Simulation summary

- tetragonal Ni5Fe4 (I4/mmm, no. 139), (109) surface plane: r2SCAN meta-GGA work function Φ 4.91 eV